{"formula": "amorphous indium gallium oxide with an atomic In:Ga ratio of 1:1", "case": "Ga atom (bonded to 4 O; 3.05 Å from the defect) at an O vacancy (charge 0; the missing O was bonded to 1 In and 3 Ga; nearest metals In at 1.5 Å, Ga at 1.6 Å, Ga at 2.7 Å, Ga at 2.7 Å and Ga at 3.1 Å)", "xc": "HSE06 on r2SCAN geometries", "remark": "such values missed their lab check; a learned potential made the glass; includes a lasting rearrangement of the glass; the sign means little, as η is near 1", "NQCC C_Q for Ga-71 [MHz]": -14.8}
{"formula": "gaseous AsH2Ph", "case": "name: phenylarsine", "xc": "ωB97X-D3(BJ)", "center-to-ligand As-H separation [angstrom]": 1.520, "center-to-ligand As-C separation [angstrom]": 1.950, "C–As–H angle [degrees]": 96, "∠H–As–H [degrees]": 92}
{"formula": "Cu native-oxide surrogate, Cu2O(100) with 5.6 bridging OH per square nanometer", "case": "reaction HfCl4 → HfCl3* + Cl* at a full inhibitor layer of ethanol (bound by EtOH + OH* → C2H5O* + H2O; 5.6 per nm²), less one molecule per cell,, 1.43 nm² cell", "xc": "r2SCAN+rVV10", "remark": "not checked against measurements; a product has no bond to the surface, and might desorb", "final-state energy with products adsorbed, relative to reactants at infinite separation [eV]": -1.60}
{"formula": "rutile SnO2", "sg": "P42/mnm", "case": "interstitial H, charge +1, Cs symmetry", "xc": "PBEsol at r2SCAN's lattice", "H–O bond length at the defect [angstrom]": 1.013, "d(H···O) from the defect H to the closest acceptor it faces [angstrom]": 1.902}